First-principles data

Calculations on a surface Ir atom (bonded to H and 9 Ir, and to Si of the adsorbate; 0.2 Å above the adsorbate-free surface's top heavy atom) beside the adsorbed product of the step SiH2Cl* → SiH2* + Cl* (earlier: SiH2Cl2 dissociates at its bond to Cl) on bare Ir(111) (coverage 0.98 per nm²) with r2SCAN on r2SCAN+rVV10 geometries (remark: one H had left the Si atom beforehand, which the equation doesn't show; the product may have lower forms) yield a Bader charge of Ir (ground state) of -0.34 e and a Bader charge of Ir (with the core hole, counting its charge) of -0.47 e.